Relaxed structures from a DFT study of interstitial O near the interface of Al2O3 on As-terminated In0.5Ga0.5As(001)

They can include metastable forms and reference structures, such as a clean host or a free molecule. Learned potentials proposed many of the starting structures, and made any amorphous part.

A periodic cell (Al58As56Ga24H4In24O82), relaxed in HSE06:
248
Lattice="11.849 0 0 0 11.7451 0 -0.5169 -0.4714 31.2563" pbc="T T T"
As 0.938 0.754 0.242
As 7.944 2.083 0.221
As 4.167 4.73 0.21
As 8.129 7.753 0.274
As 10.681 4.87 0.396
H 5.267 5.766 0.374
As 0.689 6.532 0.47
As 9.608 9.706 0.641
As 3.482 9.371 0.661
In -0.021 2.791 1.557
In 5.817 8.745 1.551
Ga 2.679 11.506 1.606
Ga 8.537 0.027 1.733
In 5.74 2.972 1.673
Ga 2.643 5.754 1.884
Ga 9.031 5.962 1.863
In 11.72 8.64 1.863
As 4.139 1.341 3.016
As 10.104 1.419 3.095
As 7.407 4.439 3.108
As 4.212 7.222 3.174
As 7.269 10.204 3.204
As 1.436 4.156 3.288
As 1.412 10.164 3.297
As 10.172 7.321 3.505
In 5.685 -0.047 4.638
Ga 8.717 2.862 4.572
Ga 2.872 2.765 4.667
In 5.742 5.753 4.682
Ga 2.833 8.674 4.667
In 11.609 11.659 4.654
In 11.748 5.684 4.77
Ga 8.68 8.789 4.756
As 1.438 1.339 6.117
As 7.346 1.398 6.08
As 4.156 10.189 6.141
As 4.197 4.245 6.161
As 10.055 4.268 6.154
As 1.478 7.223 6.167
As 7.309 7.267 6.153
As 10.067 10.223 6.196
Ga 2.784 -0.111 7.608
Ga 8.698 -0.045 7.6
In 5.794 2.816 7.638
In 11.711 2.829 7.595
Ga 2.824 5.744 7.602
Ga 8.704 5.798 7.591
In 5.751 8.744 7.641
In 11.695 8.703 7.603
As 4.166 1.353 9.088
As 10.103 1.376 9.062
As 1.427 4.327 9.082
As 7.356 4.338 9.086
As 4.167 7.22 9.069
As 10.073 7.255 9.077
As 1.431 10.175 9.088
As 7.359 10.226 9.092
In -0.166 -0.093 10.543
Ga 2.811 2.857 10.524
Ga 8.764 2.873 10.499
Ga 2.795 8.672 10.524
In 5.764 -0.086 10.587
In 5.74 5.78 10.571
In 11.652 5.78 10.554
Ga 8.731 8.756 10.558
As 1.411 1.428 11.983
As 7.389 1.456 11.976
As 10.101 4.273 12.041
As 1.376 7.271 12.017
As 7.336 7.275 12.005
As 4.205 10.091 11.987
As 4.157 4.294 12.055
As 10.124 10.209 12.059
Ga 2.817 -0.109 13.286
Ga 8.765 0.032 13.442
Ga 2.697 5.755 13.449
Ga 8.69 5.775 13.415
In 5.867 2.911 13.523
In -0.136 2.852 13.574
In -0.141 8.747 13.583
In 5.781 8.685 13.586
As 4.277 1.224 14.726
As 4.041 7.175 14.928
As 10.036 7.168 14.905
As 7.461 10.289 14.874
As 1.498 10.37 14.915
As 10.073 1.451 15.076
As 1.428 4.329 15.079
As 7.325 4.494 15.056
Ga 3.049 2.72 16.163
Ga 8.83 8.816 16.317
Ga 2.885 8.868 16.309
In 5.736 -0.181 16.379
In -0.24 -0.134 16.523
Ga 8.705 3.039 16.506
In 11.55 5.772 16.549
In 5.519 5.767 16.591
As 0.772 8.01 17.495
As 6.616 8.004 17.532
H 8.482 0.402 17.733
As 1.679 1.333 17.754
As 7.349 1.413 17.763
As 4.586 3.592 17.803
As 10.695 9.536 17.921
As 4.742 9.626 17.873
As 10 4.459 18.26
O 1.27 3.031 18.409
H 1.101 7.777 18.952
Al 2.712 3.902 19.279
Al -0.001 3.556 19.716
O 6.856 5.887 19.831
O 9.501 11.4 19.768
O 1.338 4.85 19.875
Al 8.618 5.691 19.967
Al 6.878 7.808 19.951
O -0.041 1.736 20.1
Al 1.592 0.977 20.236
Al 7.419 1.71 20.212
O 6.854 9.571 20.243
O 4.412 0.369 20.285
O 8.761 7.464 20.4
Al 10.323 0.925 20.538
O 9.103 2.242 20.51
O 3.794 5.092 20.567
Al 8.231 10.614 20.587
Al 5.515 10.807 20.591
Al 4.445 1.998 20.732
O 2.671 2.469 20.696
O 6.062 2.78 20.687
O 7.02 0.135 20.931
Al 5.426 5.693 20.868
Al 2.159 5.822 21.111
O 5.41 7.467 21.105
O 1.244 -0.271 21.343
O 11.164 3.766 21.501
O 2.601 7.506 21.468
O 8.748 4.918 21.579
O 0.325 6.386 21.696
Al 9.818 8.201 21.689
O -0.35 8.864 21.909
O 9.073 9.816 21.92
Al 9.36 3.282 21.952
Al 4.116 8.284 22.044
O 4.667 10.02 22.012
O 10.494 0.609 22.303
O 6.243 5.088 22.392
Al 0.625 10.334 22.445
O 4.401 2.626 22.489
Al 6.165 3.291 22.451
Al 1.037 7.797 22.477
O 7.78 2.504 22.607
O 1.961 4.734 22.552
Al 0.149 4.909 22.575
Al 2.694 3.167 22.698
Al 7.917 5.829 22.91
O 9.219 7.124 22.996
O 1.887 9.334 23.117
Al 11.412 1.78 23.3
O 1.243 2.352 23.278
Al 9.717 10.773 23.263
O 10.096 2.932 23.614
Al 4.765 10.941 23.588
O 4.091 7.687 23.748
O 5.875 0.709 23.755
O 11.386 10.669 23.887
O 8.442 -0.03 24.016
Al 7.46 1.445 23.996
O 3.524 0.475 24.125
O 1.224 7.233 24.166
O 6.115 3.119 24.303
O 11.429 5.087 24.294
O 7.062 6.947 24.288
Al 4.619 1.91 24.423
O 8.321 4.786 24.359
O 6.097 9.957 24.369
O 9.005 9.382 24.547
O 3.208 3.256 24.601
Al 8.769 7.656 24.643
Al 2.559 8.506 24.608
Al 5.364 7.131 24.814
Al 9.956 4.208 24.853
O 3.741 9.931 24.871
O -0.036 1.375 24.997
Al 7.671 10.406 24.959
Al 6.673 4.62 25.078
Al 1.526 2.365 25.176
O 5.086 5.424 25.267
Al 0.819 5.95 25.341
Al -0.128 -0.301 25.428
Al 3.005 -0.327 25.679
O 7.889 1.634 25.79
Al 3.584 4.56 25.804
O 2.492 5.87 25.968
O 9.556 6.941 25.975
Al 5.285 9.808 25.996
O 1.347 10.72 25.982
O 0.996 3.693 26.199
O 2.441 1.282 26.269
O 4.923 1.955 26.251
O 5.309 8.051 26.334
O 9.863 3.4 26.419
O 2.226 8.412 26.364
O 10.321 0.016 26.5
Al 9.505 1.625 26.598
O 7.071 10.225 26.597
Al 6.544 2.317 26.726
O 6.822 4.078 26.729
O 0.298 6.628 26.925
O 4.399 11.087 26.882
Al 10.604 7.498 27.229
O 11.139 9.203 27.278
Al 1.128 9.522 27.374
Al 3.486 1.998 27.524
O 3.486 3.813 27.455
Al 2.144 6.947 27.483
Al 1.112 3.632 27.951
Al 10.605 10.775 27.994
Al 5.199 7.585 28.068
Al 9.686 3.683 28.266
Al 6.753 4.812 28.332
O 3.827 6.497 28.275
Al 7.655 9.999 28.26
O 9.357 1.913 28.362
O 6.879 1.989 28.391
O 6.581 6.544 28.441
O 8.354 8.45 28.405
O 0.434 11.08 28.411
O 1.827 2.092 28.595
O 11.348 4.078 28.643
Al 4.731 11.19 28.643
O 8.46 4.879 28.746
O 1.685 5.241 28.712
O 1.759 8.403 28.691
O 9.023 11.093 28.705
O 10.324 6.734 28.826
O 4.693 9.128 28.792
O 4.431 1.308 28.899
Al 3.608 4.855 28.971
O 6.523 11.155 29.018
Al 8.428 6.837 29.088
Al 7.981 0.788 29.185
O 5.418 4.061 29.196
O 2.956 11.005 29.178
Al 1.534 0.43 29.345
Al -0.094 5.705 29.314
Al 3.049 9.245 29.593
Al 5.663 2.321 29.668
H 9.493 9.44 30.464

A periodic cell (Al58As56Ga24H4In24O82, charge -1, net moment 1 μB), relaxed in HSE06:
248
Lattice="11.849 0 0 0 11.7451 0 -0.5169 -0.4714 31.2563" pbc="T T T"
As 7.988 2.085 0.197
As 4.186 4.737 0.222
As 0.876 0.705 0.25
As 0.652 6.519 0.348
As 8.105 7.796 0.285
As 10.64 4.853 0.38
H 5.275 5.778 0.42
As 9.614 9.728 0.634
As 3.429 9.341 0.691
In 11.792 2.783 1.542
In 5.738 2.955 1.644
In 5.775 8.751 1.569
Ga 2.627 11.483 1.625
Ga 8.531 0.03 1.721
Ga 2.581 5.771 1.816
In 11.738 8.586 1.802
Ga 9.03 5.949 1.859
As 4.116 1.333 2.991
As 10.083 1.412 3.096
As 7.389 4.425 3.091
As 4.171 7.197 3.157
As 7.249 10.212 3.192
As 1.413 4.159 3.252
As 1.367 10.127 3.295
As 10.155 7.337 3.481
In 5.651 -0.053 4.623
Ga 2.844 2.765 4.631
Ga 8.691 2.853 4.561
In 11.577 11.638 4.64
In 5.71 5.731 4.653
In 11.716 5.675 4.735
Ga 2.805 8.652 4.652
Ga 8.653 8.784 4.736
As 1.413 1.326 6.083
As 7.315 1.388 6.063
As 4.169 4.229 6.135
As 10.03 4.26 6.133
As 1.447 7.202 6.147
As 7.278 7.251 6.121
As 4.126 10.174 6.12
As 10.035 10.21 6.183
Ga 8.665 -0.06 7.58
In 5.76 2.804 7.617
In 11.678 2.804 7.567
Ga 2.796 5.723 7.574
Ga 8.67 5.784 7.564
In 5.72 8.724 7.614
In 11.665 8.686 7.58
Ga 2.753 11.623 7.583
As 10.063 1.36 9.041
As 1.408 4.292 9.042
As 4.137 7.2 9.042
As 10.041 7.238 9.046
As 4.135 1.34 9.061
As 7.318 4.327 9.062
As 1.396 10.164 9.059
As 7.328 10.208 9.06
In 11.649 -0.107 10.525
Ga 2.779 2.834 10.508
Ga 8.711 2.852 10.478
In 11.627 5.744 10.495
Ga 2.762 8.658 10.489
Ga 8.695 8.736 10.527
In 5.744 -0.092 10.552
In 5.702 5.762 10.558
As 4.179 10.089 11.93
As 1.378 1.41 11.964
As 7.337 1.446 11.975
As 10.081 4.244 11.982
As 4.132 4.263 12.042
As 1.348 7.225 11.952
As 7.309 7.255 11.978
As 10.078 10.191 12.025
Ga 2.801 -0.129 13.259
Ga 8.727 0.016 13.427
Ga 2.666 5.732 13.415
Ga 8.678 5.731 13.36
In -0.187 2.831 13.547
In -0.189 8.682 13.503
In 5.756 8.702 13.532
In 5.798 2.866 13.566
As 4.139 1.242 14.777
As 4.011 7.197 14.841
As 1.459 10.277 14.793
As 9.975 7.153 14.853
As 7.397 10.306 14.858
As 1.348 4.337 15.041
As 7.348 4.463 15.016
As 10.067 1.401 15.064
Ga 2.784 2.676 16.264
Ga 8.774 8.805 16.271
Ga 2.874 8.875 16.256
In 5.652 -0.173 16.383
In -0.183 -0.204 16.451
Ga 8.694 2.979 16.493
In 5.519 5.811 16.453
In 11.519 5.813 16.499
As 4.617 3.634 17.534
As 0.748 8.022 17.452
As 6.601 7.989 17.518
H 8.428 0.369 17.731
As 1.793 0.926 17.713
As 7.313 1.403 17.79
As 10.644 9.52 17.841
As 4.706 9.593 17.852
As 10.074 4.496 18.287
H 1.057 7.769 18.911
Al 3.118 3.964 19.306
O 9.603 -0.263 19.701
O 1.494 4.628 19.731
O 0.046 1.941 19.848
O 6.951 5.878 19.833
Al 6.95 7.798 19.943
Al -0.057 3.732 19.957
Al 8.709 5.686 20.004
O 2.965 2.395 20.138
O 6.961 9.571 20.219
Al 7.479 1.731 20.261
O 4.546 0.256 20.42
Al 10.45 1.048 20.373
O 3.914 5.167 20.419
O 8.798 7.469 20.448
Al 1.571 1.125 20.497
O 9.157 2.316 20.493
Al 8.357 10.631 20.486
O 6.067 2.73 20.735
Al 5.67 10.764 20.723
Al 4.487 1.884 20.821
Al 5.525 5.701 20.853
O 0.929 11.292 20.947
O 7.171 0.123 20.967
Al 2.219 5.735 21.061
O 5.484 7.465 21.121
O 2.641 7.443 21.426
O 8.866 4.85 21.584
O 11.305 3.675 21.719
O 0.483 6.159 21.755
Al 9.759 8.222 21.801
O -0.35 8.67 21.853
O 9.173 9.921 21.897
Al 4.134 8.246 22.043
Al 9.423 3.185 22.079
O 4.746 9.96 22.067
O 10.564 0.883 22.175
O 1.547 1.811 22.161
Al 0.59 10.223 22.235
O 6.295 5.052 22.368
Al 1.067 7.695 22.434
O 4.336 2.59 22.522
Al 6.134 3.249 22.5
O 2.283 4.705 22.474
O 7.795 2.472 22.631
Al 2.58 3.065 22.946
Al 0.431 4.791 22.904
Al 7.975 5.696 22.876
O 9.043 7.129 23.043
O 1.895 9.323 22.999
Al 9.826 11.179 22.967
Al -0.075 2.054 23.08
Al 4.78 10.941 23.615
O 10.159 2.885 23.744
O 11.334 10.631 23.672
O 5.919 0.727 23.761
O 4.051 7.68 23.759
O 0.943 3.35 23.891
O 8.509 -0.081 24.001
Al 7.523 1.407 24.019
O 3.575 0.468 24.197
O 1.171 7.313 24.191
O 6.088 3.188 24.334
O 8.349 4.738 24.345
O 11.335 5.314 24.444
O 6.107 9.96 24.371
Al 4.656 1.906 24.485
O 6.953 6.697 24.533
O 0.422 1.173 24.594
Al 2.517 8.572 24.579
O 3.204 3.136 24.746
Al 8.68 7.474 24.784
O 8.923 9.154 24.778
Al 9.983 4.233 24.904
Al 5.241 7.097 24.895
O 3.738 9.921 24.883
Al 7.727 10.318 24.92
Al 6.633 4.775 25.059
Al -0.049 -0.346 25.193
O 4.923 5.411 25.322
Al 1.474 2.377 25.4
Al 0.629 6.218 25.49
Al 3.007 -0.336 25.721
O 7.937 1.655 25.782
Al 3.472 4.541 25.864
O 1.345 10.617 25.893
O 2.263 5.76 26.049
Al 5.314 9.821 26
O 9.572 6.807 26.087
O 4.98 1.903 26.296
O 2.186 8.323 26.344
O 10.527 0.2 26.377
O 2.45 1.209 26.429
O 5.272 8.073 26.375
O 9.84 3.471 26.49
Al 9.548 1.705 26.596
O 0.836 3.426 26.564
O 7.071 10.255 26.573
Al 6.587 2.39 26.686
O 6.81 4.16 26.705
O 4.395 11.029 26.932
O 0.214 6.692 27.232
O 11.122 9.28 27.264
Al 1.122 9.485 27.348
Al 10.27 7.709 27.407
O 3.534 3.784 27.494
Al 2.163 6.922 27.548
Al 3.547 1.974 27.589
Al 10.726 10.927 27.879
Al 5.189 7.606 28.102
Al 1.085 3.548 28.235
O 8.533 8.419 28.228
Al 7.765 9.999 28.166
Al 9.695 3.717 28.33
Al 6.756 4.855 28.317
O 3.848 6.478 28.268
O 9.43 1.918 28.382
O 6.955 2.024 28.351
O 0.548 11.094 28.38
O 6.598 6.602 28.469
O 9.109 11.126 28.556
O 1.819 8.436 28.692
Al 4.807 11.172 28.678
O 1.938 2.081 28.819
O 11.324 4.151 28.786
O 8.438 4.896 28.788
O 1.744 5.213 28.777
O 4.539 1.285 28.928
O 4.73 9.125 28.874
Al 3.633 4.832 28.989
O 10.235 6.797 28.954
O 6.63 11.116 29.004
Al 8.04 0.792 29.134
Al -0.065 5.875 29.053
O 5.462 4.076 29.213
Al 8.401 6.836 29.155
O 3.048 11.026 29.292
Al 1.604 0.398 29.419
Al 5.756 2.336 29.648
Al 3.078 9.267 29.641
H 9.458 9.497 30.448

A periodic cell (Al58As56Ga24H4In24O82, charge -1, net moment 1 μB), relaxed in HSE06:
248
Lattice="11.849 0 0 0 11.7451 0 -0.5169 -0.4714 31.2563" pbc="T T T"
As 7.983 2.09 0.193
As 4.179 4.734 0.226
As 0.884 0.693 0.254
As 8.102 7.785 0.289
As 10.629 4.829 0.383
H 5.268 5.771 0.45
As 0.634 6.504 0.357
As 9.611 9.716 0.638
As 3.44 9.327 0.679
In 11.791 2.761 1.547
In 5.734 2.934 1.635
In 5.778 8.735 1.57
Ga 2.63 11.46 1.624
Ga 8.527 0.017 1.715
Ga 2.57 5.752 1.82
In 11.727 8.565 1.812
Ga 9.023 5.925 1.862
As 4.12 1.305 2.992
As 10.081 1.385 3.1
As 7.383 4.396 3.096
As 4.17 7.174 3.159
As 7.255 10.188 3.198
As 1.414 4.132 3.259
As 1.37 10.098 3.297
As 10.15 7.306 3.489
Ga 2.845 2.729 4.632
Ga 8.687 2.819 4.563
In 11.574 11.6 4.64
In 5.652 11.66 4.625
In 11.713 5.642 4.739
In 5.703 5.698 4.655
Ga 2.804 8.618 4.656
Ga 8.651 8.75 4.745
As 1.419 1.279 6.086
As 7.322 1.344 6.072
As 4.175 4.183 6.143
As 10.035 4.217 6.137
As 7.283 7.205 6.128
As 4.134 10.131 6.122
As 1.452 7.159 6.155
As 10.044 10.165 6.192
Ga 8.672 -0.11 7.587
In 5.763 2.751 7.626
In 11.682 2.753 7.564
Ga 2.8 5.672 7.58
Ga 8.676 5.733 7.57
In 11.67 8.636 7.59
In 5.723 8.673 7.615
Ga 2.758 11.568 7.585
As 10.079 1.303 9.048
As 1.418 4.229 9.046
As 4.148 7.141 9.049
As 4.148 1.268 9.07
As 7.332 4.267 9.07
As 10.054 7.176 9.059
As 1.412 10.103 9.072
As 7.338 10.144 9.066
Ga 2.785 2.758 10.506
Ga 8.724 2.786 10.483
In 11.64 5.674 10.505
Ga 2.779 8.59 10.504
Ga 8.703 8.67 10.533
In 11.665 11.578 10.53
In 5.713 5.699 10.561
In 5.753 11.573 10.565
As 1.397 1.339 11.982
As 7.355 1.368 11.976
As 4.149 4.177 12.031
As 10.099 4.167 11.996
As 1.378 7.138 11.967
As 7.318 7.184 11.992
As 4.2 10.004 11.962
As 10.092 10.123 12.022
Ga 2.822 11.542 13.278
Ga 8.743 -0.063 13.43
Ga 2.692 5.623 13.421
Ga 8.694 5.659 13.362
In -0.175 8.605 13.484
In -0.175 2.748 13.569
In 5.8 2.773 13.554
In 5.764 8.602 13.576
As 4.18 1.148 14.808
As 10.004 7.073 14.841
As 1.477 10.18 14.785
As 4.051 7.024 14.885
As 7.422 10.228 14.865
As 7.393 4.325 15.011
As 10.08 1.311 15.082
As 1.372 4.245 15.07
Ga 2.903 8.764 16.219
Ga 2.738 2.507 16.268
Ga 8.807 8.72 16.257
In 5.726 -0.238 16.434
In -0.18 11.43 16.447
Ga 8.709 2.864 16.541
In 5.666 5.686 16.477
In 11.53 5.742 16.508
As 0.769 7.946 17.451
As 6.639 7.917 17.5
As 4.519 3.54 17.615
As 1.789 0.793 17.731
As 10.655 9.427 17.847
As 4.707 9.476 17.792
H 8.411 0.31 17.904
As 7.327 1.37 17.914
As 10.048 4.486 18.3
H 1.081 7.689 18.908
Al 3.068 4.004 19.414
O 9.672 -0.263 19.727
Al 4.734 1.914 19.656
O 4.795 0.232 19.814
O 1.465 4.654 19.79
O 0.098 1.971 19.862
O 6.922 5.936 19.864
Al 6.95 7.854 19.94
Al -0.084 3.751 19.976
Al 8.685 5.733 20.003
O 3.049 2.348 20.093
O 6.985 9.632 20.156
Al 10.513 1.055 20.395
O 3.882 5.253 20.428
O 8.797 7.515 20.438
O 9.238 2.342 20.505
Al 8.39 10.667 20.495
Al 1.634 1.192 20.559
Al 7.528 1.806 20.591
O 5.998 2.744 20.653
Al 5.721 10.845 20.667
Al 5.492 5.79 20.889
O 1.005 11.353 20.986
O 7.212 0.13 21.067
Al 2.192 5.815 21.096
O 5.471 7.562 21.128
O 2.622 7.524 21.421
O 8.838 4.901 21.579
O 11.287 3.741 21.731
O 0.464 6.229 21.773
Al 9.767 8.264 21.796
O -0.346 8.74 21.853
O 9.173 9.951 21.912
Al 4.105 8.366 22.028
O 4.7 10.125 21.992
Al 9.444 3.266 22.063
O 10.608 0.889 22.193
O 1.547 1.922 22.171
Al 0.593 10.29 22.26
Al 5.976 3.265 22.432
O 6.259 5.078 22.365
Al 1.057 7.765 22.45
O 7.723 2.47 22.453
O 2.261 4.785 22.505
O 4.32 2.754 22.74
Al 0.422 4.851 22.921
Al 7.945 5.75 22.88
Al 2.6 3.144 22.98
O 9.048 7.17 23.029
O 1.9 9.379 23.009
Al 9.812 11.21 22.999
Al -0.072 2.099 23.095
Al 4.767 11.03 23.604
O 10.106 2.914 23.731
O 4.053 7.752 23.733
O 11.331 10.665 23.699
O 5.895 0.77 23.755
O 0.903 3.413 23.911
O 8.478 0.022 23.972
Al 7.467 1.532 24.005
O 3.544 0.524 24.207
O 1.163 7.373 24.204
O 6.238 3.163 24.332
O 8.357 4.783 24.33
O 6.085 10.004 24.331
Al 4.622 1.979 24.444
O 11.315 5.374 24.454
O 6.955 6.741 24.48
O 0.428 1.221 24.602
Al 2.514 8.629 24.591
O 8.9 9.246 24.714
O 3.127 3.193 24.836
Al 8.677 7.561 24.755
Al 9.978 4.271 24.9
Al 5.239 7.126 24.855
O 3.731 9.975 24.874
Al 7.697 10.409 24.877
Al 6.648 4.791 25.04
Al -0.045 -0.296 25.206
O 4.926 5.427 25.276
Al 1.463 2.436 25.426
Al 0.619 6.271 25.498
Al 3.001 -0.282 25.727
O 7.935 1.684 25.79
Al 3.466 4.597 25.886
O 1.344 10.655 25.897
Al 5.302 9.856 25.969
O 2.254 5.813 26.062
O 9.553 6.905 26.073
O 4.961 1.974 26.274
O 5.268 8.099 26.343
O 10.529 0.249 26.381
O 2.193 8.371 26.356
O 2.426 1.24 26.465
O 9.826 3.515 26.486
O 7.06 10.291 26.539
Al 9.538 1.746 26.594
O 0.791 3.457 26.597
Al 6.578 2.435 26.664
O 6.801 4.21 26.7
O 4.398 11.069 26.919
O 0.201 6.742 27.237
O 11.119 9.331 27.271
Al 10.259 7.767 27.411
Al 1.12 9.534 27.356
O 3.526 3.837 27.516
Al 3.547 2.028 27.578
Al 2.156 6.97 27.558
Al 10.724 10.978 27.882
Al 5.186 7.644 28.077
Al 7.756 10.046 28.135
O 8.521 8.467 28.23
O 6.946 2.074 28.339
Al 1.071 3.588 28.259
Al 9.688 3.758 28.328
Al 6.751 4.895 28.313
O 3.845 6.52 28.268
O 9.423 1.96 28.382
O 0.548 11.141 28.385
O 6.594 6.644 28.456
O 9.099 11.169 28.543
O 1.811 8.479 28.701
Al 4.803 11.214 28.66
O 11.309 4.2 28.8
O 8.433 4.939 28.784
O 1.732 5.264 28.789
O 4.533 1.328 28.915
O 1.928 2.131 28.851
O 4.731 9.162 28.854
Al 3.624 4.878 29.003
O 10.224 6.846 28.955
O 6.624 11.162 28.978
Al 8.027 0.832 29.115
Al -0.077 5.921 29.052
Al 8.389 6.877 29.145
O 5.462 4.123 29.224
O 3.053 11.061 29.296
Al 1.611 0.439 29.42
Al 5.75 2.379 29.637
Al 3.087 9.301 29.637
H 9.461 9.482 30.453

A periodic cell (Al58As56Ga24H4In24O82, charge -2), relaxed in HSE06:
248
Lattice="11.849 0 0 0 11.7451 0 -0.5169 -0.4714 31.2563" pbc="T T T"
As 0.878 0.707 0.244
As 7.981 2.088 0.174
As 4.181 4.735 0.207
As 0.65 6.517 0.336
As 8.105 7.796 0.277
As 10.639 4.849 0.369
H 5.269 5.778 0.403
As 9.615 9.728 0.625
As 3.429 9.339 0.681
In 11.794 2.782 1.54
In 5.739 2.956 1.632
In 5.775 8.751 1.566
Ga 2.63 11.482 1.617
Ga 8.533 0.032 1.71
Ga 2.582 5.767 1.809
In 11.739 8.582 1.796
Ga 9.031 5.946 1.851
As 4.122 1.329 2.983
As 10.085 1.408 3.092
As 7.391 4.422 3.084
As 1.418 4.157 3.25
As 4.174 7.193 3.153
As 7.255 10.211 3.186
As 1.37 10.125 3.289
As 10.158 7.332 3.474
In 5.657 -0.054 4.622
Ga 2.851 2.759 4.632
Ga 8.695 2.85 4.561
In 11.584 11.633 4.643
In 5.716 5.728 4.654
In 11.721 5.672 4.738
Ga 2.809 8.65 4.652
Ga 8.66 8.779 4.738
As 1.425 1.317 6.085
As 7.322 1.384 6.063
As 4.181 4.219 6.134
As 10.038 4.254 6.132
As 1.454 7.198 6.147
As 7.287 7.245 6.123
As 4.134 10.169 6.117
As 10.045 10.201 6.184
Ga 8.676 -0.066 7.585
In 5.771 2.798 7.63
In 11.688 2.796 7.571
Ga 2.805 5.715 7.577
Ga 8.68 5.775 7.576
In 5.728 8.72 7.62
In 11.675 8.678 7.595
Ga 2.767 11.612 7.598
As 10.076 1.351 9.042
As 1.42 4.282 9.04
As 4.148 7.189 9.04
As 4.154 1.328 9.073
As 7.333 4.316 9.075
As 10.054 7.225 9.057
As 1.41 10.151 9.072
As 7.338 10.202 9.061
In 11.663 -0.112 10.539
Ga 2.79 2.825 10.521
Ga 8.732 2.838 10.5
In 11.642 5.725 10.513
Ga 2.776 8.633 10.511
Ga 8.704 8.731 10.539
In 5.771 -0.099 10.579
In 5.712 5.758 10.57
As 4.198 10.072 11.933
As 1.388 1.407 11.973
As 7.377 1.429 12.003
As 10.108 4.221 12.004
As 4.144 4.257 12.045
As 1.37 7.187 11.972
As 7.323 7.247 11.984
As 10.089 10.182 12.027
Ga 2.812 -0.147 13.264
Ga 8.697 5.719 13.37
Ga 8.778 0.008 13.484
Ga 2.675 5.687 13.473
In -0.174 8.669 13.497
In -0.157 2.82 13.604
In 5.811 2.86 13.568
In 5.77 8.69 13.554
As 4.147 1.247 14.755
As 1.434 10.281 14.774
As 9.994 7.146 14.852
As 4.011 7.199 14.858
As 7.416 10.295 14.876
As 7.365 4.45 15.015
As 10.149 1.36 15.146
As 1.412 4.255 15.129
Ga 8.794 8.793 16.293
Ga 2.86 8.919 16.254
In 5.627 -0.17 16.362
Ga 2.805 2.466 16.446
Ga 8.728 2.969 16.49
In 5.528 5.801 16.454
In 11.556 5.794 16.475
In -0.007 -0.186 16.62
As 0.763 8.008 17.447
As 6.599 7.988 17.511
As 4.648 3.628 17.555
H 8.413 0.352 17.709
As 7.308 1.397 17.758
As 4.687 9.628 17.839
As 2.135 0.562 17.886
As 10.662 9.497 17.858
As 10.071 4.513 18.264
H 1.093 7.733 18.898
Al 3.122 4 19.293
O 9.588 -0.276 19.685
O 1.484 4.659 19.709
O 0.003 1.967 19.811
O 6.945 5.873 19.832
Al -0.061 3.739 19.93
Al 6.943 7.795 19.927
Al 8.704 5.681 19.978
Al 7.473 1.722 20.214
O 2.983 2.479 20.169
O 6.945 9.567 20.21
O 4.534 0.275 20.437
Al 10.462 1.023 20.353
Al 1.547 1.103 20.361
O 3.904 5.214 20.405
O 8.785 7.462 20.444
O 9.144 2.296 20.472
Al 8.339 10.627 20.468
O 6.083 2.734 20.733
Al 5.652 10.769 20.695
Al 4.488 1.909 20.802
Al 5.521 5.705 20.849
O 7.157 0.123 20.945
O 0.772 11.323 20.929
Al 2.208 5.751 21.047
O 5.485 7.467 21.124
O 2.626 7.463 21.425
O 8.874 4.83 21.555
O 11.303 3.678 21.7
O 0.476 6.168 21.751
Al 9.732 8.224 21.793
O 11.468 8.664 21.853
O 9.146 9.924 21.892
Al 4.131 8.248 22.03
O 1.535 1.791 22.089
Al 9.429 3.153 22.055
O 4.731 9.963 22.05
O 10.514 0.91 22.171
Al 0.538 10.231 22.215
O 6.3 5.054 22.367
Al 1.048 7.708 22.425
O 4.349 2.592 22.523
Al 6.147 3.246 22.493
O 2.279 4.707 22.451
O 7.801 2.475 22.646
Al 7.993 5.672 22.836
Al 2.569 3.047 22.873
Al 0.427 4.783 22.878
Al 9.797 11.196 22.947
Al -0.066 2.043 23.029
O 9.014 7.127 23.036
O 1.855 9.349 22.987
Al 4.767 10.952 23.59
O 10.164 2.891 23.732
O 11.292 10.635 23.663
O 5.909 0.73 23.759
O 0.944 3.336 23.847
O 4.031 7.694 23.751
O 8.489 -0.091 24.002
Al 7.515 1.402 24.014
O 3.562 0.478 24.177
O 1.154 7.334 24.185
O 6.086 3.197 24.335
O 8.347 4.759 24.332
O 11.34 5.312 24.428
O 6.085 9.958 24.356
Al 4.642 1.921 24.456
O 0.429 1.167 24.556
O 6.927 6.702 24.571
Al 2.494 8.593 24.56
O 3.188 3.139 24.721
Al 8.652 7.452 24.782
O 8.894 9.132 24.794
Al 9.981 4.236 24.88
Al 5.212 7.104 24.893
O 3.718 9.935 24.866
Al 7.706 10.305 24.906
Al 6.621 4.801 25.039
Al -0.064 -0.338 25.168
O 4.897 5.415 25.306
Al 1.472 2.382 25.358
Al 0.618 6.227 25.471
Al 2.988 -0.324 25.698
O 7.928 1.661 25.773
Al 3.449 4.541 25.835
O 1.326 10.625 25.878
O 2.25 5.77 26.037
Al 5.288 9.83 25.982
O 9.569 6.798 26.08
O 4.964 1.912 26.278
O 2.176 8.337 26.331
O 10.523 0.216 26.361
O 2.434 1.215 26.411
O 5.238 8.085 26.371
O 0.828 3.427 26.531
O 9.829 3.483 26.472
Al 9.54 1.718 26.574
O 7.044 10.26 26.56
Al 6.572 2.411 26.653
O 6.799 4.181 26.688
O 4.371 11.036 26.92
O 0.207 6.701 27.221
O 11.11 9.288 27.253
Al 1.11 9.496 27.333
Al 10.261 7.715 27.391
O 3.517 3.79 27.475
Al 2.153 6.937 27.528
Al 3.539 1.98 27.561
Al 10.714 10.938 27.857
Al 5.172 7.617 28.094
Al 7.75 10.007 28.146
Al 1.073 3.551 28.203
O 8.521 8.427 28.217
O 6.939 2.038 28.324
Al 9.681 3.729 28.306
Al 6.742 4.869 28.299
O 3.832 6.489 28.262
O 9.417 1.929 28.363
O 0.534 11.103 28.37
O 6.584 6.615 28.462
O 9.094 11.136 28.531
O 1.807 8.449 28.68
Al 4.792 11.181 28.662
O 1.92 2.087 28.802
O 11.312 4.157 28.759
O 8.425 4.906 28.775
O 1.731 5.211 28.763
O 4.523 1.295 28.91
O 10.227 6.805 28.943
O 4.719 9.136 28.87
Al 3.614 4.836 28.968
Al -0.073 5.878 29.033
O 6.617 11.128 28.986
Al 8.024 0.804 29.104
Al 8.391 6.844 29.141
O 5.447 4.086 29.194
O 3.036 11.035 29.287
Al 1.593 0.408 29.404
Al 5.744 2.346 29.622
Al 3.066 9.277 29.632
H 9.46 9.494 30.438
